Q: What does transition-state theory on HSE06-D3(BJ)//r2SCAN+rVV10 with a ωB97M-V cluster correction give for the etch step (*Ge)(*Si)(*SiH)GeH + H2O(g) → (*Ge)(*Si)GeH(OH) + *SiH2 (H2O breaking the Ge-Si dimer bond) on Si0.5Ge0.5(100)-(2×1):H (one H per dimer atom) (reacting Ge with initial Ge–H 1.54 Å, Ge–Si 2.40 and 2.46 Å and Ge–Ge 2.44 Å, 2.46 Å bond cleaved, 1.22 nm² supercell) (remark: r2SCAN+rVV10 missed its lab check on barriers; one random arrangement of the alloy)?
A: The log10 of the rate of crossing the barrier in s⁻¹ (from the gas at 1 Torr, per free site, 25 °C) is -21.4, the log10 of the rate of crossing the barrier in s⁻¹ (from the gas at 1 Torr, per free site, 250 °C) is -10.9, the log10 of the rate of crossing the barrier in s⁻¹ (from the gas at 1 Torr, per free site, 600 °C) is -5.2, the log10 of the rate constant of crossing the barrier in s⁻¹ (from the adsorbed state, 25 °C) is -15.1 and the log10 of the rate constant of crossing the barrier in s⁻¹ (from the adsorbed state, 250 °C) is -3.5.

Q: What does transition-state theory with Eckart tunneling on r2SCAN-D4//ωB97X-D3(BJ) give for the vapor-phase conversion of Ni(PF3)3 into Ni(C2H5)I(PF3)3 via CH3CH2I oxidative addition (remark: the same calculation in ωB97M-V missed its lab check on rates; may be far slower at low pressure; backside and radical paths weren't searched)?
A: The log10 of the rate constant in cm³ molecule⁻¹ s⁻¹ (100 °C, high-pressure limit) is -19.4, the log10 of the rate constant in cm³ molecule⁻¹ s⁻¹ (200 °C, high-pressure limit) is -18.6, the log10 of the rate constant in cm³ molecule⁻¹ s⁻¹ (300 °C, high-pressure limit) is -18.1 and the log10 of the rate constant in cm³ molecule⁻¹ s⁻¹ (400 °C, high-pressure limit) is -17.7.